ωB97M-V/SMD//B3LYP-D4 with no outer waters gives [FeCl2(H2O)4] in water (octahedral, quintet) a lowest Fe–Cl WBI of 0.26, a largest Wiberg index of any bond between iron and chlorine of 0.31 and a WBI(Fe–OH₂) of 0.13.